r²SCAN predicts that monoclinic RhTeS in P2_1/c, monoclinic has a DOS at EF of 0.67 per eV per atom.

r²SCAN gives TbNiSi2 in Cmcm a DOS at EF of 0.35 per eV per atom.

r2SCAN+U gives monoclinic lanthanum manganese americium oxide (LaMn4Am3O12) in Pm, monoclinic a DOS at EF of 0.053 per eV per atom.

r²SCAN predicts that Hf2ZrAuN in P4/mmm has a DOS at EF of 0.50 per eV per atom.

r²SCAN gives Y4Pd15Sb in P4/mmm a DOS at EF of 0.24 per eV per atom.

r²SCAN gives hexagonal SrPd3Be2 intermetallic in P6/mmm, hexagonal a DOS at EF of 0.29 per eV per atom.

r²SCAN predicts that tetragonal Zr10MoBi5 intermetallic in I422, tetragonal has a DOS at EF of 0.81 per eV per atom.

r²SCAN predicts that tetragonal hafnium titanium silicide (Hf2TiSi2) in P4/mbm, tetragonal has a DOS at EF of 0.37 per eV per atom.

r²SCAN gives Zr6MnCu in I4/mmm a DOS at EF of 0.83 per eV per atom.

r²SCAN predicts that rhombohedral Ba2LaRh9 intermetallic in R-3m, rhombohedral has a DOS at EF of 0.92 per eV per atom.

r²SCAN predicts that tetragonal platinum tin phosphide (Pt7SnP2) in I4/mmm, tetragonal has a DOS at EF of 0.22 per eV per atom.

r²SCAN gives tetragonal yttrium magnesium cobalt carbide (Y2MgCoC) in P4/mmm, tetragonal a DOS at EF of 0.55 per eV per atom.

r²SCAN predicts that tetragonal Fe6Ge2C in P4/mmm, tetragonal has a DOS at EF of 0.46 per eV per atom.

r²SCAN predicts that cubic tantalum chromium carbide (Ta3Cr3C) in Fd-3m, cubic has a DOS at EF of 0.14 per eV per atom.

r²SCAN gives orthorhombic silver selenide (AgSe2) in Pnnm, orthorhombic a DOS at EF of 0.44 per eV per atom.

r²SCAN gives orthorhombic Ag13Al3 intermetallic in Amm2, orthorhombic a DOS at EF of 0.29 per eV per atom.